Within r2SCAN, Cs$_3$RbSr$_2$Ca$_2$As$_4$ in Fmm2, #42 is found to have an average nearest-neighbor distance for cesium atoms of 3.636 angstrom.